First-principles data

| Crystal | Symmetry | Case | Functional | Mean strain normal to the load axis [%] |
|---|---|---|---|---|
| trigonal Al2InN3 | P3m1 | +1.5% strain applied along the [0001] axis | DFT-r2SCAN | -0.288 |
| chalcopyrite zinc tin diphosphide | I-42d | +3% strain applied along the [110] axis | DFT-r2SCAN | -0.718 |
| anatase (titania) | - | +0.5% strain applied along the [110] axis | DFT-r2SCAN | -0.208 |
| tetragonal Cu4Si | I4/m | +2.25% strain applied along the [001] axis | DFT-r2SCAN | -0.760 |
| tetragonal ordered ZnSe0.5Te0.5 | P-4m2 | +0.5% strain applied along the [001] axis | DFT-r2SCAN | -0.170 |
| BaSi2 | P6/mmm | +1% uniaxial strain along [11-20] | DFT-r2SCAN | -0.411 |
| rhombohedral V2MoS6 | R-3 | +0.8% strain applied along the [11-20] axis | rVV10 | -0.231 |
| Li2Nb2Se3S | P3m1 | +3% uniaxial strain along [11-20] | DFT-HSE06 | -0.664 |
| tetragonal Hf3Se2 | I4/mmm | +0.5% strain applied along the [110] axis | r2SCAN+D3(BJ) | -0.131 |
| trigonal Pt3Se4Te2 | P3m1 | +1.6% strain applied along the [11-20] axis | r2SCAN+D3(BJ) | -0.703 |
| tetragonal VTa5 | P4/mmm | +1.5% strain applied along the [110] axis | DFT-r2SCAN | -0.529 |
| rhombohedral silver indium diselenide (AgInSe2) | R-3m | +0.75% strain applied along the [1-100] axis | DFT-r2SCAN | -0.236 |
| BaPtBiO6 | P312 | +1% uniaxial strain along [11-20] | DFT-r2SCAN | -0.404 |
| rhombohedral BaB2GeO6 | R-3 | -1.5% strain applied along the [0001] axis | DFT-r2SCAN | 0.356 |
| 10H-carborundum | P3m1 | -0.5% strain applied along the [0001] axis | DFT-r2SCAN | 0.041 |
| tetragonal CoTa4Si | I422 | -0.8% strain applied along the [110] axis | DFT-r2SCAN | 0.227 |
| tetragonal Ru6WNbSi4 | I4/mmm | +1% strain applied along the [001] axis | DFT-PBEsol | -0.310 |
| tetragonal Au2BaO4 | I4_1/a | +1.2% strain applied along the [001] axis | DFT-r2SCAN | -0.519 |
| rhombohedral magnesium carbodiimide (MgCN2) | R-3m | -0.5% strain applied along the [0001] axis | DFT-HSE06 | 0.155 |
| tetragonal Cu5Co | P4/mmm | +2.25% strain applied along the [001] axis | DFT-r2SCAN | -0.780 |
| alpha-titanium | P6_3/mmc | -2% strain applied along the [0001] axis | DFT-PBEsol | 0.622 |
| tetragonal iridium dioxide (IrO2) | P4_2/mnm | -2% strain applied along the [110] axis | DFT-r2SCAN | 0.344 |
| rhombohedral Si5C3 | R3m | +2% strain applied along the [0001] axis | DFT-r2SCAN | -0.332 |
| hexagonal La2O3 | P-3m1 | +3% uniaxial strain along [11-20] | DFT-r2SCAN | -1.154 |
| SrZn2F6 | P-31m | -2% uniaxial strain along [1-100] | DFT-r2SCAN | 0.815 |
| trigonal Sn3Se4Te2 | P-3m1 | -1.6% strain applied along the [11-20] axis | r2SCAN+D3(BJ) | 0.555 |
| tetragonal Cu2PtMn | I4/mmm | +4.5% strain applied along the [110] axis | DFT-r2SCAN | -1.520 |
| w-BN | P63mc | -2.4% uniaxial strain along [1-100] | DFT-r2SCAN | 0.237 |
| CuO | P42/mmc | +2.4% uniaxial strain along [001] | DFT-r2SCAN | -1.044 |
| rhombohedral Al4InP4As | R3m | +2% strain applied along the [1-100] axis | DFT-r2SCAN | -0.489 |
| rhombohedral GaIn3Se2S2 | R3m | +3% strain applied along the [11-20] axis | r2SCAN+D3(BJ) | -0.846 |
| rhombohedral BeCd4Te5 | R3m | +1% strain applied along the [0001] axis | DFT-r2SCAN | -0.310 |